Computed values

* gaseous LaMe2, name: dimethyllanthanum: CCSD(T)//ωB97X-D3(BJ) (remark: not checked against measurements) vertical ionisation energy (VIE) 5.34 eV, adiabatic ionization potential 5.21 eV, vertical EA 0.96 eV, AEA 1.01 eV, first VDE of the corresponding monoanion 1.01 eV
* gaseous PHF2, name: difluorophosphine: r2SCAN-D4//ωB97X-D3(BJ) (remark: this method's mean absolute error is over its lab check's limit) vertical ionisation energy (VIE) 10.63 eV
* gaseous CS2, name: carbon disulfide: CCSD(T)//ωB97X-D3(BJ) vertical ionisation energy (VIE) 10.07 eV, adiabatic ionization potential 10.04 eV
* gaseous AlH(NH2), name: amidohydridoaluminium: B2GP-PLYP-D3(BJ)//ωB97X-D3(BJ) (remark: not checked against measurements) vertical ionisation energy (VIE) 7.73 eV, adiabatic ionization potential 6.82 eV, vertical EA 0.53 eV, AEA 0.84 eV, first VDE of the corresponding monoanion 1.12 eV